DFT results

At the DFT-r2SCAN level, monoclinic GdNaO3Pd (C2/m) shows a dNN(Pd–O) of 1.96 Å, a dNN(Gd–O) of 2.24 Å and a dNN(Na–O) of 2.34 Å.
At the r2SCAN+rVV10 level, orthorhombic Ag2Br2Cl2Pd (Cmce) shows a dNN(Pd–Cl) of 2.32 Å, a dNN(Pd–Br) of 2.45 Å and a dNN(Ag–Cl) of 2.64 Å.